DFT results

WC gives tetragonal Mg2ScSn (space group P4/mmm) a density of states within about 0.2 eV of the Fermi level of 0.383 states/eV per atom and a mean Fermi velocity of 6.297 10⁵ m/s.
mBEEF predicts that tetragonal YCo2SiP (space group I4mm) has a density of states within about 0.2 eV of the Fermi level of 0.412 states/eV per atom, a spin polarisation near the Fermi level of 19.74 % and a largest spin moment on one atom of 0.682 μB.
BEEF-vdW predicts that alpha′-Ag3In (uniaxial [111] strain of +1%) has a density of states within about 0.2 eV of the Fermi level of 0.324 states/eV per atom and a mean Fermi velocity of 11.74 10⁵ m/s.
DFT (LDA) gives cubic LaScAl2 (space group Fm-3m) (lattice fixed to that of LaScZn2) a density of states within about 0.2 eV of the Fermi level of 0.356 states/eV per atom and a mean Fermi velocity of 4.168 10⁵ m/s.